| Compound | Symmetry | Method | Result |
|---|---|---|---|
| zinc titanium molybdenum oxide ZnTiMoO₆ | #18 | r2SCANh | cell volume per atom 10.8 Å^3/atom |
| molybdenum trioxide (MoO₃) | #87 | r2SCAN+U | magnetic moment 0.00 μB/atom |